Calculated properties

Calculations on a surface Si atom (bonded to 4 Ni and Si, and to N of the adsorbate; level with the adsorbate-free surface's top heavy atom) beside intact adsorbed MeNH2 on bare NiSi (010) substrate (Pnma axes, b < a, c) (surface concentration Γ = 0.89 nm⁻²) with r²SCAN+rVV10 (remark: the thin slab distorts; the surface is metastable, as it has a lower form) yield a min. Si-Ni bond distance of 2.24 Å, a largest bond length d(Si–Ni) of 2.40 Å, a Si-Si bond distance of 2.45 Å and a Si–N bond length to the adsorbate of 1.93 Å.
With HSE06 on r²SCAN geometries, we obtain for an O atom (bonded to 3 In and 1 Ga; 2.19 Å from the defect) at interstitial H (charge -1; as a hydroxyl; nearest metals Ga at 2.4 Å, In at 2.6 Å, In at 2.7 Å, In at 2.8 Å and In at 2.9 Å) in In-Ga-O in the amorphous phase (In:Ga at. ratio 3:1) (remark: such values missed their lab check; a learned potential made the glass; metals trap two of the electrons, and in HSE06 such forms are almost never as stable as charge +1; includes a lasting rearrangement of the glass) a C_Q(¹⁷O) of -1.17 MHz.
With r²SCAN+rVV10, we obtain for a rearranged form of amorphous SiO2 with free OH, after adsorbing 0.7 HF per nm² (1.45 nm² cell) (remark: a rebuilt layer, which a real surface needn't reach; from a provisional projection; one patch of a glass that a learned potential made) a ⟨ICOHP⟩ of H–O bonds, added H bound to 1 O of -9.37 eV and a mean ICOBI per H–O bond, added H with 1 O neighbors of 0.76.
Calculations on diamond (space group Fd-3m) doped with 3.12 at.% substitutional germanium on carbon sites (5.5×10²¹ atoms/cm³) (neutral dopants arranged periodically, fixed undoped r2SCAN cell, without spin-orbit interaction) with r2SCAN (remark: not checked against measurements) yield an rms electron–defect scattering matrix element of the dopant multiplied by supercell volume Ω, for q = 1.25 Å⁻¹ at 0.34 eV from the conduction band edge of 23 eV Å³.
Calculations on the band of the C-C stretch of CH bonded to two C and Ru (the higher in wavenumber of 2 such; 2 modes per cell) at the reacting site after the step RuCp2 → Ru(C5H5)* + C5H5* on bare Rh(111) surface (cell covering 1.0 square nanometres) with PBEsol (remark: such values missed their lab check in r2SCAN+rVV10; the product may have lower forms) yield an intensity-weighted average harmonic wavenumber of 1354 cm⁻¹.
With r²SCAN molecular dynamics, we obtain for one impact of a neutral 35 eV Ar atom on amorphous Al2O3 bearing F, in a rearranged configuration (polar angle 0°, aim offset 0.1 Å from the middle of the largest open gap between the top atoms, incoming line 0.39 Å from Al (1.4 Å below top) and 1.55 Å from O (0.9 Å below top), 0 K substrate) (remark: not checked against measurements; one trajectory, not a mean; a learned potential made the glass) a reflected Ar kinetic energy of 2.15 eV, a final-to-initial energy ratio of scattered Ar of 6.1 %, an angle of emergence of the backscattered Ar from the normal of 36 degrees and a scattering angle of reflected Ar relative to the incident direction of 144 degrees.
Calculations on the pre-reactive complex in the gas-phase insertion reaction of SiH2I2 with GeH2 to give GeH3SiHI2 (singlet spin state) with PW6B95-D3(BJ)//ωB97X-D3(BJ) (remark: not checked against measurements) yield an enthalpy relative to the separated reactants at 298 K of -54.0 kJ mol⁻¹.
With BEEF-vdW on rev-vdW-DF2 geometries, we obtain for an ordered monolayer of the carboxylic acid C13H23F3O2 (R-COOH → RCOO* + ½ H2, R = 12,12,12-trifluorododecyl) on pristine Ni(111) (surface density 3.21 molecules per nm², 1 in each cell) (remark: not checked against measurements) a SAM formation energy per molecule vs the unfunctionalized surface and gas-phase precursor (negative if exothermic) of -1.43 eV and a substrate work function before coating of 5.28 eV.
With RPBE//r²SCAN+rVV10, we obtain for the reaction GeCl3* + H* → GeCl2* + HCl(g) (elimination from an adsorbed fragment; the group's Cl leaves with the other site's H) at neighbouring atoms of two dimers in one row (Ge-GeCl3 and Ge-H) on otherwise H-covered Si(001)-2×1 (2.36 nm² cell) (remark: not checked against measurements; the path ends above the lowest product, and the step's own rise may be far lower; the path's product lies well above the lowest) an effective activation barrier E_eff (maximum height of any state above any preceding state, desorption included) of 1.93 eV.
With r²SCAN+rVV10//rev-vdW-DF2, we obtain for the dissociation of adsorbed SiH2OH into adsorbed SiH2 and OH on the Si-terminated Mo5Si3(110) surface (remark: not checked against measurements) a ΔE of reaction with adsorbates at infinite separation of 0.41 eV.
Calculations on one HCl molecule in GeSe2 (amorphous) (in the limiting constriction of one cell, whose centre lies 2.49 Å from the nearest atom of the undistorted network, shortest contact 2.13 Å for H···Se) with transition-state theory on r²SCAN+rVV10 (remark: not checked against measurements; a learned potential made the glass; may hold only below about 10^4 Pa; one of the path's saddles is unconfirmed, so the barrier may be too low; uncertain by an order of magnitude or more; a real film may be far more permeable) yield a common logarithm of that cell's permeation coefficient in mol/(m s Pa) for a dilute gas at 25 °C of -24.6.
With HSE06 on r²SCAN+rVV10 geometries, we obtain for tetragonal (P42/nmc) Hf0.5Zr0.5O2:Be with Be at a cation-site fraction of 3.12% and compensating V_O at an O-site fraction of 1.56% (lattice-matched to the polar phase's (001) plane under 0% biaxial strain, own minimum-energy orientation, cation disorder from a single Zr16Hf15BeO63 SQS) (remark: not checked against measurements; the tetragonal cell is distorted, and is tetragonal only on average) a highest occupied energy level vs. that of the ferroelectric Pca2_1 film, aligned on the anions of -0.12 eV and a conduction-band offset relative to the polar Pca21 film (anion-aligned) of 0.13 eV.
Calculations on near-interface V_O, SiO2 on Si-strained Si0.75Ge0.25(001) (2.0 Å into the amorphous SiO2 from interface 1, total charge 0, reaction: Si-Si + NH3 → Si-NH2 + H-Si) with HSE06 + transition-state theory with a kT/h prefactor (remark: one path at one site in one model; an end point may not be fully relaxed; more than one step, with one saddle converged; not checked against measurements) yield a log₁₀ of the forward reaction rate (s⁻¹) including zero-point energy at 125 °C of 2.6 and a log₁₀ of the forward reaction rate (s⁻¹) including zero-point energy at 400 °C of 7.1.
Calculations on P42/nmc tetragonal HfO2 containing 9.38% aluminum and 9.38% vanadium on the metal sites (fully relaxed, single Hf26Al3V3O64 SQS) with HSE06 (remark: not checked against measurements; the tetragonal cell is distorted, and is tetragonal only on average) yield a direction-averaged optical permittivity of 4.43.
Calculations on an O atom (bonded to 2 In and 1 Ga; 3.23 Å from the defect) at an O vacancy (charge +2; the missing O was bonded to 3 Ga; nearest metals Ga at 2.2 Å, Ga at 2.2 Å, Ga at 2.8 Å, Ga at 2.9 Å and Ga at 3.5 Å) in In-Ga-O in the amorphous phase (In:Ga at. ratio 1:1) with r2SCAN (remark: such values missed their lab check; a learned potential made the glass) yield a C_Q(¹⁷O) of 6.12 MHz and an electric field gradient asymmetry parameter of 0.26.
Calculations on an extra Re atom in amorphous TiB2 (relaxed from the largest voids, mean over sites) with r2SCAN (remark: a learned potential made the glass) yield a Re Bader charge at the local minimum of 0.05 e, a Bader volume of Re at its equilibrium site of 15.5 Å^3, a magnetic moment of Re at its equilibrium site of 0 μB and a separation of the rhenium atom from its closest neighbor in the relaxed state of 2.12 Å.
Calculations on an O vacancy in amorphous In-Ga-Zn oxide (In:Ga:Zn = 1:1:4) (156-atom sample no. 4) with HISS (remark: a learned potential made the glass; not checked against measurements; corrected for the glass's own relaxation) yield a migration energy for long-range transport measured from the global-minimum site, charge state +2 of 1.59 eV.
With r²SCAN+rVV10, we obtain for H-adsorbed Nb(110) (θ = 4.3 H/nm², initially adsorbate-free surface) (simulation cell with a 0.92 nm² cross-section parallel to the surface) a total number of ruptured back bonds in the cell of 0.
With RPBE on rescaled r²SCAN geometries, we obtain for (111) cleavage with Al replacing Cu atoms at the fracture plane in Cu (space group Fm-3m) (Al areal density 18.09 nm⁻², i.e. 1 per 2D primitive cell, uncharged cell, interlayer spacing 2.06 Å at the cut) (remark: not checked against measurements) a Griffith work of fracture after relaxation (both fracture surfaces together) of 1.917 J/m².
Calculations on an O vacancy (charge 0; 5.9 Å into the monoclinic HfO2 from the interface; nearest its centre are Hf at 2.0 Å, Hf at 2.0 Å and Hf at 2.1 Å) in a stack of monoclinic HfO2(001) film on an amorphous SiO2 substrate with PBEsol on HSE06 geometries (remark: atoms' shifts narrowly missed their lab check; one small model of the interface) yield an initial-state ΔBE(Hf 4f) due to the defect (avg. of 2 atoms, 2.0 Å from defect center) of 0.00 eV, an initial-state Hf 4f XPS shift produced by the defect at a single atomic site 2.1 Å from its center of -0.26 eV, an initial-state O 1s XPS shift produced by the defect at a single atomic site 2.4 Å from its center of 0.21 eV, an initial-state O 1s XPS shift produced by the defect at a single atomic site 2.6 Å from its center of 0.11 eV, an initial-state ΔBE(O 1s) due to the defect (avg. of 2 atoms, 2.7 Å from defect center) of 0.10 eV and an initial-state O 1s XPS shift produced by the defect at a single atomic site 2.8 Å from its center of 0.06 eV.
Calculations on a phosphorus-for-oxygen substitution in wurtzite ZnO (space group P63mc) (total spin moment of 0 μB in the +1 charge state and 1 μB in the 0 charge state) with HISS (remark: one charge is never the lowest (negative U); this method missed its lab check) yield a (+1/0) thermodynamic transition level above the valence band edge of 1.68 eV and a (+1/0) thermodynamic transition level below the conduction band edge of 1.78 eV.
Calculations on the reaction H3PO4 + AlCl2(AsH2)(H2O) → P(O)(OH)2(OAlCl2(H2O)) + AsH3 in aqueous solution (1 mol dm⁻³ in pure water, undissociated forms, no explicit solvent) with PBE0-D3(BJ)/SMD//B3LYP-D4 (remark: checked against only a few measurements) yield a ΔG of reaction (25 °C) of -101.7 kJ mol⁻¹.
With LAK on r²SCAN geometries, we obtain for a Ga atom (bonded to 4 O; 3.22 Å from the defect) at an O vacancy with one H 2.8 Å away (charge -1; as H on metal; the missing O was bonded to 1 Ga and 2 Zn; the metals nearest to the vacant site are Zn at 1.5 Å, Ga at 1.6 Å, Zn at 1.9 Å, Zn at 3.2 Å and Zn at 3.5 Å) in Ga-Zn-O in the amorphous phase (Ga:Zn at. ratio 1:5) (remark: such values missed their lab check; a learned potential made the glass; metals trap two of the electrons, and in HSE06 such forms are almost never as stable as charge +1) a gallium-71 quadrupolar coupling C_Q of 15.0 MHz.
Calculations on Ga migration by the vacancy mechanism in HfN (space group Fm-3m) (on Hf's site, paired with a vacancy of Hf) with optB86b-vdW on r²SCAN geometries (remark: not checked against measurements) yield a vacancy–solute binding energy, positive for attraction of 0.22 eV.